formula  theory  remark  result
amorphous Ta74Si26 oxide  r2SCAN+rVV10  a learned potential made the glass  mass density 5.867 g/cm^3; Young's modulus (Y) 73.1 GPa; cation coordination number (mean) 5.01; average bond length 1.872 angstrom; ΔE_form -2.98 eV/atom
arsenic-antimony-tellurium-selenium glass (46 at.% As, 24 at.% Sb, 25 at.% Te and 5 at.% Se)  r2SCAN+rVV10  a learned potential made the glass  mass density 5.503 g/cm^3; Young's modulus (Y) 26.6 GPa; mean coordination number 2.77; average bond length 2.667 angstrom; ΔE_form 0.0704 eV/atom
amorphous Zn76Hf24 oxide  r2SCAN+rVV10  a learned potential made the glass  mass density 6.675 g/cm^3; Young's modulus (Y) 96.4 GPa; cation coordination number (mean) 4.64; average bond length 2.019 angstrom; ΔE_form -2.20 eV/atom
Zn28W8Ge4O60 glass  r2SCAN+rVV10  a learned potential made the glass  mass density 5.845 g/cm^3; Young's modulus (Y) 66.6 GPa; cation coordination number (mean) 4.46; average bond length 1.933 angstrom; ΔE_form -1.81 eV/atom
amorphous B40Mo37W23  r2SCAN  a learned potential made the glass  mass density 11.30 g/cm^3; mean coordination number 11.3; average bond length 2.576 angstrom; ΔE_form -0.0255 eV/atom
germanium-silicon-tellurium-sulfur glass (5 at.% Ge, 15 at.% Si, 45 at.% Te and 35 at.% S)  r2SCAN+rVV10  a learned potential made the glass  mass density 3.930 g/cm^3; Young's modulus (Y) 14.7 GPa; mean coordination number 2.46; average bond length 2.419 angstrom; ΔE_form -0.249 eV/atom
Bi27.8Ga9Pb4.1O59.2 glass  r2SCAN+rVV10  a learned potential made the glass  mass density 7.714 g/cm^3; Young's modulus (Y) 42.1 GPa; cation coordination number (mean) 4.66; average bond length 2.202 angstrom; ΔE_form -1.42 eV/atom
germanium-antimony-selenium glass (23 at.% Ge, 21 at.% Sb and 56 at.% Se)  r2SCAN+rVV10  a learned potential made the glass  mass density 4.857 g/cm^3; Young's modulus (Y) 21.6 GPa; mean coordination number 2.70; average bond length 2.527 angstrom; ΔE_form -0.158 eV/atom
Al20.7Ta13.8O65.5 glass  r2SCAN+rVV10  a learned potential made the glass  mass density 5.397 g/cm^3; Young's modulus (Y) 110 GPa; cation coordination number (mean) 4.88; average bond length 1.872 angstrom; ΔE_form -3.12 eV/atom
Ti26.8Nb4Pb2.7O66.4 glass  r2SCAN+rVV10  a learned potential made the glass  mass density 4.520 g/cm^3; Young's modulus (Y) 104 GPa; cation coordination number (mean) 5.76; average bond length 2.007 angstrom; ΔE_form -3.13 eV/atom
Si23.8P6.5B2.3O67.4 glass  r2SCAN+rVV10  a learned potential made the glass  mass density 2.217 g/cm^3; Young's modulus (Y) 55.7 GPa; cation coordination number (mean) 3.99; average bond length 1.593 angstrom; ΔE_form -2.78 eV/atom
Sn24.9Ga5.3In4.9O65 glass  r2SCAN+rVV10  a learned potential made the glass  mass density 6.472 g/cm^3; Young's modulus (Y) 128 GPa; cation coordination number (mean) 5.68; average bond length 2.062 angstrom; ΔE_form -1.78 eV/atom
gallium-germanium-selenium glass (26 at.% Ga, 40 at.% Ge and 34 at.% Se)  r2SCAN+rVV10  a learned potential made the glass  mass density 4.990 g/cm^3; Young's modulus (Y) 58.5 GPa; mean coordination number 3.56; average bond length 2.471 angstrom; ΔE_form -0.207 eV/atom
Zn12.3Si10.5W7Sn5.3O64.9 glass  r2SCAN+rVV10  a learned potential made the glass  mass density 4.824 g/cm^3; Young's modulus (Y) 64.0 GPa; cation coordination number (mean) 4.48; average bond length 1.862 angstrom; ΔE_form -2.21 eV/atom
Zn28.5W8Si3.6O59.8 glass  r2SCAN+rVV10  a learned potential made the glass  mass density 5.784 g/cm^3; Young's modulus (Y) 77.2 GPa; cation coordination number (mean) 4.49; average bond length 1.926 angstrom; ΔE_form -1.95 eV/atom
Zn31.2Ga8.6Sn5.4O54.9 glass  r2SCAN+rVV10  a learned potential made the glass  mass density 5.706 g/cm^3; Young's modulus (Y) 101 GPa; cation coordination number (mean) 4.50; average bond length 1.979 angstrom; ΔE_form -1.69 eV/atom
germanium-arsenic-tellurium-selenium glass (30 at.% Ge, 27 at.% As, 35.3 at.% Te and 7.7 at.% Se)  a learned potential  -  mass density 5.015 g/cm^3; number of atoms per unit volume 32.44 atoms/nm³; mean coordination number 2.933
Si18.8B12.5P3.5O65.2 glass  r2SCAN+rVV10  a learned potential made the glass  mass density 2.120 g/cm^3; Young's modulus (Y) 46.9 GPa; cation coordination number (mean) 3.67; average bond length 1.536 angstrom; ΔE_form -2.73 eV/atom
Si18.3Al11.7P4.5O65.5 glass  r2SCAN+rVV10  a learned potential made the glass  mass density 2.468 g/cm^3; Young's modulus (Y) 74.7 GPa; cation coordination number (mean) 4.05; average bond length 1.659 angstrom; ΔE_form -2.93 eV/atom
germanium-arsenic-sulfur glass (13 at.% Ge, 24 at.% As and 63 at.% S)  a learned potential  -  mass density 2.724 g/cm^3; number of atoms per unit volume 34.45 atoms/nm³; mean coordination number 2.507
Hf28.6Lu11.7O29.9N29.9 glass  r2SCAN+rVV10  a learned potential made the glass  mass density 9.974 g/cm^3; Young's modulus (Y) 139 GPa; cation coordination number (mean) 5.76; average bond length 2.175 angstrom; ΔE_form -2.69 eV/atom
Si34Mg1.8O53.3N10.9 glass  r2SCAN+rVV10  a learned potential made the glass  mass density 2.507 g/cm^3; Young's modulus (Y) 104 GPa; cation coordination number (mean) 4.02; average bond length 1.672 angstrom; ΔE_form -2.57 eV/atom
amorphous Ge15Si15Te57Se13  r2SCAN+rVV10  a learned potential made the glass  mass density 4.707 g/cm^3; Young's modulus (Y) 17.3 GPa; mean coordination number 2.62; average bond length 2.556 angstrom; ΔE_form -0.0339 eV/atom
GeS4 glass  a learned potential  -  mass density 2.258 g/cm^3; number of atoms per unit volume 33.85 atoms/nm³; mean coordination number 2.404
Al15.3Si13.8Mg10.2O60.7 glass  a learned potential  -  mass density 2.642 g/cm^3; number of atoms per unit volume 78.80 atoms/nm³; mean coordination number (CN) of cations 4.314